We ran r2SCAN+rVV10 shifted to the HSE06 gap on CsGdMgSe3 (Cmcm) and found that its direct absorption edge (α = 1 μm⁻¹) is 3.46 eV, its calculated offset of the absorption onset above the band gap is 0.17 eV, its direct absorption edge (α = 10 μm⁻¹) is 3.58 eV, its absorption coefficient at 589 nm from direct transitions is 0.00 per μm and its limiting efficiency of a 0.5-micrometre-thick solar cell based on the direct absorption spectrum is 1.4 %.